Calculated properties

β-Si3N4(0001) with a NH2 coverage of 6.0 nm⁻² and a NH coverage of 6.0 nm⁻², etch step (*N)2(*NH)SiF + HF(g) + H2O(g) → (*N)(*NH)SiF2 + *NH + H2O(g) (HF breaking the Si-N back bond (to *N), with H2O as the proton's relay), cell area 1.50 nm² | ωB97M-V//r²SCAN+rVV10 with a CCSD(T) cluster correction (remark: not checked against measurements; a better way to the gas may need less) | energy of the desorbed gaseous product relative to its adsorbed state 0.43 eV
the reactant complex of the gas-phase protolysis WOCl4 + HN(CH3)2 → WO(N(CH3)2)Cl3 + HCl, singlet | PBE0-D3(BJ)//ωB97X-D3(BJ) (remark: not checked against measurements) | enthalpy relative to the separated reactants at 298 K -99.7 kJ mol⁻¹
bare GaN(10-10) surface, surface N atom (bonded to 3 Ga, and to C of the adsorbate; 0.3 Å below the adsorbate-free surface's top heavy atom) beside intact adsorbed CO2, surface coverage 1.01 nm⁻² | r²SCAN+rVV10 | length of the N–Ga bond 1.94 Å | interatomic distance of the N-C bond (substrate to adsorbate) 1.39 Å
amorphous indium-gallium oxide (1:1 In:Ga), O atom (bonded to 1 In and 2 Ga; 2.77 Å from the defect) at an O vacancy with one H 3.7 Å away (charge -1; as H on metal; the missing O was bonded to 1 In and 2 Ga; the metals nearest to the vacant site are In at 1.5 Å, In at 2.0 Å, In at 2.4 Å, In at 3.3 Å and Ga at 3.3 Å) | r2SCAN meta-GGA (remark: such values missed their lab check; a learned potential made the glass; it may ionize in a larger cell; metals trap two of the electrons, and in HSE06 such forms are almost never as stable as charge +1) | ¹⁷O QCC (C_Q) 3.68 MHz | EFG tensor asymmetry 0.65
aqueous-phase reaction of HF with SiH(SiH3)2-SiH3 (Si cluster model) that breaks the Si-Si bond, no extra explicit H2O, [etchant] = 1 M, direct route, no adduct | ωB97M-V/SMD//B3LYP-D4 (remark: this method missed its lab check) | in vacuo electronic energy contribution to the free energy of activation at 25 °C 178.2 kJ mol⁻¹ | continuum solvation correction ΔΔG_solv to the free-energy barrier at 25 °C -17.9 kJ mol⁻¹ | ΔZPVE term in ΔG‡ (25 °C) -2.7 kJ mol⁻¹ | thermal contribution to the activation enthalpy (excluding zero-point energy) at 25 °C -1.8 kJ mol⁻¹ | −TΔS contribution to ΔG‡ at 25 °C 31.8 kJ mol⁻¹
m-zirconia, (Si_Zr + Y_Zr) complex, charge 0, spin 1/2, about C1 symmetry, nucleus: Zr with 7 O at 2.05 to 2.27 Å, 2.27 Å from the atom with the most spin | DD-PBE0 on HSE06 geometries (remark: a lower, rearranged state exists; the isotropic part is numerically unsure by about 3 MHz; the isotropic part lacks core polarization) | ⁹¹Zr Fermi contact term A_iso 5.81 MHz
amorphous HfO2/amorphous SiO2 heterostructure, O atom (bonded to 1 H at 0.96 Å and 3 Hf at 2.21 to 2.62 Å; bonded to the added H; 1.7 Å into the amorphous HfO2 from the interface) at an O vacancy with added H (charge +3; 0.9 Å into the amorphous HfO2 from the interface) in a stack | r²SCAN ΔSCF on HSE06 geometries (remark: atoms' shifts narrowly missed their lab check; one small model of the interface; includes a wider rearrangement of the stack; atoms move off their sites; the passivant doesn't stay bonded at the defect) | O 1s chemical shift from the average binding energy in the bulk-like region of the amorphous HfO2 in the absence of the defect 2.08 eV
diamond-cubic germanium, (C_Ge + C_Ge) complex, total magnetic moment 1 μB for q = -1 and 0 μB for q = -2 | HISS (remark: the spin is unsure; the pair isn't bound at some charges; such values missed their lab check) | E(q = -1, R_eq of q = -2) − E(q = -1, R_eq of q = -1) 0.17 eV | Huang–Rhys factor in charge state -1, starting from the geometry of charge state -2 7.2 | energy of the effective phonon mode at charge -1, 1D configuration coordinate for the -1/-2 transition 23 meV | E(q = -2, R_eq of q = -1) − E(q = -2, R_eq of q = -2) 0.18 eV | Huang–Rhys factor in charge state -2, starting from the geometry of charge state -1 7.1 | energy of the effective phonon mode at charge -2, 1D configuration coordinate for the -1/-2 transition 25 meV
amorphous InGaZnO_x (In/Ga/Zn molar ratio 4/1/1), O atom (bonded to 2 In and 1 Zn; 3.40 Å from the defect) at interstitial H (charge -1; as H on metal; nearest metals Zn at 1.6 Å, In at 2.4 Å, Ga at 2.9 Å, In at 3.0 Å and In at 3.0 Å) | r2SCAN meta-GGA (remark: not checked against measurements; a learned potential made the glass; usually not the lowest form at this charge; without the cell's charged background, about 0.2 eV higher per unit of positive charge; with the core hole its sign may differ) | initial-state O 1s binding energy relative to the average for oxygen in the defect-free film -0.51 eV | change in the atom's initial-state O 1s binding energy on introducing the defect 0.09 eV
iridium (Fm-3m), cleavage fracture on a (111) plane decorated with Os_Ir substitutional defects, Os coverage 3.91 atoms nm⁻² or 1 per 4 primitive 1×1 cells, no net cell charge, cleavage through a 2.22 Å interlayer gap | r2SCAN meta-GGA | cleavage stress σ at an opening of 0.25 Å (unrelaxed) 38.7 GPa | cleavage stress σ at an opening of 0.45 Å (unrelaxed) 44.4 GPa | cleavage stress σ at an opening of 0.65 Å (unrelaxed) 40.5 GPa | cleavage stress σ at an opening of 0.9 Å (unrelaxed) 31.6 GPa | cleavage stress σ at an opening of 1.4 Å (unrelaxed) 15.7 GPa | cleavage stress σ at an opening of 2.2 Å (unrelaxed) 4.31 GPa
Si/RuO2(110) (single adatom, bare surface) | transition-state theory on r²SCAN+rVV10 with rev-vdW-DF2's prefactor (remark: this method missed its lab check on barriers; the slab's magnetism may be an artefact) | hopping rate per path in the easiest direction at 25 °C 2900 s⁻¹ | hopping rate per path in the easiest direction at 100 °C 190000 s⁻¹ | hopping rate per path in the easiest direction at 250 °C 2.2e+07 s⁻¹ | hopping rate per path in the easiest direction at 400 °C 3.1e+08 s⁻¹
Al_Si defect near the interface of Si3N4 with the polar faces of Al0.25Ga0.75N, 2.6 Å into amorphous Si3N4 from interface 1 (metal-polar Al0.25Ga0.75N(0001)/Si3N4), site bonded to 4 N | HSE06 hybrid DFT (remark: one site in one model; the defect moves or rebonds away from this site) | total spin magnetization in charge state -1 0.00 μB | Al–N bond length, the shortest bond of the Al atom, in charge state -1 1.737 Å | Q(Al) from IAO analysis, charge state -1 1.11 e
(2×2)-O/Ru(0001) (0.25 ML, hcp hollow), C atom (bonded to 2 H, N and C; C-N 1.46 Å, C-C 1.53 Å; one of 3 alike) of intact adsorbed Hf(NEtMe)4, surface coverage 0.57 nm⁻² | r²SCAN on r²SCAN+rVV10 geometries | ground-state Bader charge of C 0.41 e | highest minus lowest initial-state C 1s core-level shift (CLS) among like atoms 0.10 eV
am-InGaZnO4, O atom (bonded to 2 In and 1 Ga; 3.09 Å from the defect) at an O vacancy with one H 2.2 Å away (charge -1; as H on metal; the missing O was bonded to 1 In, 1 Ga and 1 Zn; the metals nearest to the vacant site are In at 1.6 Å, Ga at 1.7 Å, Zn at 2.5 Å, Zn at 2.7 Å and Ga at 3.7 Å) | HSE06 on r²SCAN geometries (remark: such values missed their lab check; a learned potential made the glass; metals trap two of the electrons, and in HSE06 such forms are almost never as stable as charge +1) | ¹⁷O QCC (C_Q) 5.08 MHz
bare ZrN(100) surface, ordered monolayer of the carboxylic acid C7H6O2 (R-COOH → RCOO* + ½ H2, R = phenyl), packing density 3.82 molecules/nm², 2 per supercell | r²SCAN+rVV10 on rev-vdW-DF2 geometries (remark: not checked against measurements) | energy of reaction per attached molecule starting from the unfunctionalised substrate and the gas (negative if downhill) -3.54 eV | Φ_bare 2.28 eV
bare Pt(111), band of the antisymmetric Mo-Cl stretch of Cl bonded to Mo (one mode per cell) at the reacting site after the step MoO2Cl2 → MoOCl2* + O*, 1.1 nm² cell | rev-vdW-DF2 (remark: the product may have lower forms) | avg. bond length (stretching bonds) 2.280 Å
O–H protonic defect at the 180° DW on (110) in tetragonal PbTiO3, SrTiO3-clamped a and b axes, net charge +1 on the defect, crystal coordinates (0.5, 0.5, 0) in the non-polar parent cell, defect density on the wall 1 per 91 Å² | HSE06 on r²SCAN+rVV10 geometries (remark: not checked against measurements; uncorrected for its images' field, which can attract the wall; may not be converged with the cell's length) | easier-direction activation barrier for a domain-wall step across the defect 0.080 eV | energy barrier for the domain wall to step through the defect in the harder direction 0.082 eV | overall migration barrier of the domain wall past the defect in the easier direction 0.615 eV | E_a for domain-wall motion past the defect (overall, hard direction) 0.615 eV
bixbyite indium oxide (Ia-3), B_In defect, In site with C2 symmetry, +2 charge state, B off-center, free-carrier scattering neglected, defect concentration 1×10²⁰ cm⁻³ | HSE06 (partly with r²SCAN force constants) + T-matrix and Boltzmann transport (remark: the same calculation in r2SCAN missed its lab check on dopants that give free carriers; the defect's scattering is probably a little low) | phonon thermal conductivity degradation (T = 300 K) 26 % | additional thermal resistivity at 300 K 28 m K/kW
amorphous In-Zn oxide (In:Zn = 1:2), O atom (bonded to 1 In and 2 Zn; 3.73 Å from the defect) at an O vacancy holding one H (charge +1; as H on metal; the missing O was bonded to 5 Zn; nearest metals Zn at 1.9 Å, Zn at 2.0 Å, Zn at 2.1 Å, Zn at 2.4 Å and Zn at 2.5 Å) | r2SCAN meta-GGA (remark: not checked against measurements; a learned potential made the glass; without the cell's charged background, about 0.2 eV higher per unit of positive charge; with the core hole its sign may differ) | initial-state O 1s binding energy relative to the average for oxygen in the defect-free film -0.31 eV | change in the atom's initial-state O 1s binding energy on introducing the defect 0.21 eV
clean AlN(000-1)-2×2 with Al adatoms, reaction AsH3(g) → AsH2* + H* (dissociative adsorption; AsH2 goes to the Al adatom and H to the N rest atom) at an adatom and the nearest rest atom (bare Al and bare N), 1.00 nm² cell | r²SCAN+rVV10 | ZPE correction to the adsorption energy of the unreacted adsorbed state 0.06 eV | zero-point energy correction to the reaction energy from the separated reactants to the product 0.13 eV
Si(100)-(2×1), with one H on each dimer atom, reaction Si-H* + BEt3 → Si-BEt2* + C2H6 (ligand exchange on a hydrogen-ended surface), 1.18 nm² cell | HSE06-D3(BJ)//r²SCAN+rVV10 with a ωB97M-V cluster correction (remark: not checked against measurements) | E(TS) − E(adsorbed reactants) 1.12 eV | energy of the transition state with respect to the infinitely separated reactants 0.57 eV | reverse activation energy relative to the adsorbed products 1.06 eV | effective barrier with desorption included (largest climb from any state to a later one along the reaction path) 1.12 eV
AlCl3* → AlCl2* + Cl* on Al/Ru-terminated RuAl(110) | harmonic transition-state theory on r²SCAN+rVV10//rev-vdW-DF2 (remark: the same calculation in rev-vdW-DF2 missed its lab check on barriers; it probably has a faster way to split; the slab's lower magnetic state isn't used) | log₁₀ of the forward rate constant k_f (s⁻¹) at 200 °C 11.6 | log₁₀ of the forward rate constant k_f (s⁻¹) at 300 °C 11.8 | log₁₀ of the forward rate constant k_f (s⁻¹) at 400 °C 12.0 | 300 °C reverse rate constant per site at unit coverages, log10(k/s⁻¹) 12.0 | log10 of the reaction probability per gas-surface collision at 300 °C 0.0
baddeleyite-type hafnium oxide, (Ta_Hf + Zr_Hf) complex, charge -1, spin 1, about C1 symmetry, nucleus: Hf with 7 O at 2.06 to 2.25 Å, 3.39 Å from the atom with the most spin | r²SCAN on HSE06 geometries (remark: hardly checked against measurements for such a metal; the isotropic part lacks core polarization) | isotropic component of the ¹⁷⁷Hf hyperfine tensor 7.60 MHz | dipolar ¹⁷⁷Hf hyperfine coupling constant T (A∥ = a_iso + 2T) -0.21 MHz
hexagonal lanthanum oxide (P-3m1), (Al_La + Ge_La) complex, net charge -3, oxygen site of coordination number 4, defect symmetry C1 | RPBE at r²SCAN's lattice | average Al–O bond length over 4 bonds to the defect Al 1.800 Å
one F atom replacing one O atom in amorphous In-Zn oxide (In:Zn atomic ratio 5:1), O site, d(Zn–O) = 1.87, 1.91 Å and d(In–O) = 2.03 Å in the defect-free cell | HSE06 (relaxed in HSE06) (remark: a learned potential made the glass; not checked against measurements; one site in one model) | Fermi level, counted upwards from the conduction band minimum, at which the ion takes two electrons and parts into a neutral O vacancy and a distant ion (charge +1) 0.92 eV
the first transition state in the aqueous cleavage of the Ti-N bond of Ti(OH)3-NHTi(OH)3 (a cluster model of the oxidised surface of a nitride of Ti) by Cl⁻, 3 further explicit waters, etchant at 1 mol/L, a path on which the metal first binds the new group; at this point: Ti-Cl forms | B3LYP-D4/C-PCM | magnitude of the imaginary vibrational frequency 36 cm-1 | ∠(forming bond, bond to LG) 77 degrees
SiH2Cl2* ⟶ SiH2Cl* + Cl* on a 8.7 nm⁻² Cl-precovered, Si-terminated NiSi2(111) surface, A = 1.15 nm² | harmonic transition-state theory on RPBE//rev-vdW-DF2 (remark: the surface itself rearranges; the barrier may be too high, as the path starts above the reactants' lowest state; the layer rearranges into a higher form than its reference, and a lower one may exist; the reactant is unbound in this method, so this means little) | log₁₀ of the forward rate constant k_f (s⁻¹) at 200 °C -36.7 | log₁₀ of the forward rate constant k_f (s⁻¹) at 300 °C -28.4 | log₁₀ of the forward rate constant k_f (s⁻¹) at 400 °C -22.5
amorphous Ga-Zn oxide (Ga:Zn = 1:2), Zn atom (bonded to 4 O; 3.33 Å from the defect) at an O vacancy (charge +2; the missing O was bonded to 3 Zn; nearest metals Zn at 2.1 Å, Zn at 2.7 Å, Zn at 2.7 Å, Ga at 3.2 Å and Zn at 3.3 Å) | HSE06 on r²SCAN geometries (remark: such values missed their lab check; a learned potential made the glass; includes a lasting rearrangement of the glass) | nuclear quadrupole coupling constant C_Q of ⁶⁷Zn 21.4 MHz
h-boron nitride (P6_3/mmc), Al_B defect, total magnetic moment 0 μB for q = 0 and 1 μB for q = -1 | HSE06 + one-dimensional multiphonon theory (remark: one charge is never the lowest (negative U); one vibration describes it poorly; from an extrapolated curve; such values missed their lab check badly, and real capture can be far faster) | electron capture cross-section σ_n at 300 K via direct multiphonon emission, defect charge q = 0 before capture 1.3e-17 cm² | electron capture cross-section σ_n at 150 K via direct multiphonon emission, defect charge q = 0 before capture 9.6e-21 cm² | electron capture cross-section σ_n at 450 K via direct multiphonon emission, defect charge q = 0 before capture 1.5e-16 cm² | electron trapping coefficient at 300 K via direct multiphonon emission, trap charge state 0 prior to capture 1.4e-10 cm³/s | apparent activation energy for thermally activated electron capture, from σ_n(T) near 300 K, capture at charge 0 0.19 eV
Ge dangling bond backed by Si_2Ge, with added F, in the interface region of SiO2 on a strain-relaxed Si0.75Ge0.25(001) substrate, in the Si0.75Ge0.25, 1.4 Å away from interface 1 | HSE06 hybrid DFT (remark: one site in one model; the site was built around H, so may be tight; a lower structure may be missing; not checked against measurements) | E_b (>0 bound) vs. interstitial F at 7.1 Å in Si0.75Ge0.25, E_F = E_VBM(Si0.75Ge0.25) 1.19 eV | F trapping energy relative to the F interstitial 7.1 Å into Si0.75Ge0.25 (positive = bound), E_F at the gap center of Si0.75Ge0.25 1.86 eV | F trapping energy relative to the F interstitial 7.1 Å into Si0.75Ge0.25 (positive = bound), E_F = E_C of Si0.75Ge0.25 1.41 eV
a-SiO2 surface at a coverage of 4.1 OH/nm², band of the antisymmetric Si-O stretch of O bonded to two Si (one mode per cell) at the reacting site before the step O-H* + O-SiH3* → (O)2SiH2* + H2 (earlier: SiH3(NiPr2) binds at O-H and loses NiPr2 as HNiPr2), simulation cell of 1.5 nm² | rev-vdW-DF2 (remark: one small patch, and a learned potential made the glass) | avg. bond length (stretching bonds) 1.654 Å
dimolybdenum nitride (I4_1/amd), unsupported nanowire of diameter 0.48 nm with its axis along [110], made, wire stoichiometry Mo6N3, 9 atoms in the 1D unit cell | RPBE on rescaled r²SCAN geometries (remark: this method missed its lab check on elements' work functions; partly reconstructed from the ideal cut) | Φ 3.69 eV